Computed values

| formula | case | functional | remark | ²⁹Si isotropic hyperfine coupling constant [MHz] | silicon-29 dipolar hyperfine coupling constant (A∥ − A_iso)/2 [MHz] |
|---|---|---|---|---|---|
| 3C-carborundum | N(C)–C(Si), 3C polytype, charge 0, spin 1/2, about C3v symmetry, nucleus: Si with 4 C at 1.87 to 1.91 Å, 2.66 Å from the atom with the most spin, mean of 3 alike | r²SCAN on HSE06 geometries | the isotropic part lacks core polarization | -45.9 | -2.94 |